When C2 Sc4 Se1 in Cmcm is calculated with r2SCAN, the Drude plasma energy ħΩ_p is 1.86 eV, the root mean square (RMS) electron velocity on the Fermi surface is 2.42 ×10⁵ m/s, the ρλ is 36.5 ×10⁻¹⁶ Ω m², the ħω_p,min is 1.43 eV, the largest principal value of ωp is 2.46 eV and the best-axis ρλ is 21.3 ×10⁻¹⁶ Ω m². When In4 Mg1 Zr5 in P4/mmm is calculated with r2SCAN, the Drude plasma energy ħΩ_p is 4.11 eV, the root mean square (RMS) electron velocity on the Fermi surface is 4.65 ×10⁵ m/s, the ρλ is 14.6 ×10⁻¹⁶ Ω m², the ħω_p,min is 2.41 eV, the largest principal value of ωp is 4.73 eV and the best-axis ρλ is 11.2 ×10⁻¹⁶ Ω m². When Ba3Pd7B2 in R-3m is calculated with r2SCAN, the Drude plasma energy ħΩ_p is 2.49 eV, the root mean square (RMS) electron velocity on the Fermi surface is 4.17 ×10⁵ m/s, the ρλ is 35.0 ×10⁻¹⁶ Ω m², the ħω_p,min is 2.19 eV, the largest principal value of ωp is 2.99 eV and the best-axis ρλ is 24.9 ×10⁻¹⁶ Ω m². When Cd2 F6 Rb1 in P-31m is calculated with r2SCAN, the Drude plasma energy ħΩ_p is 0.36 eV, the root mean square (RMS) electron velocity on the Fermi surface is 0.47 ×10⁵ m/s, the ρλ is 196 ×10⁻¹⁶ Ω m², the ħω_p,min is 0.09 eV, the largest principal value of ωp is 0.44 eV and the best-axis ρλ is 135 ×10⁻¹⁶ Ω m².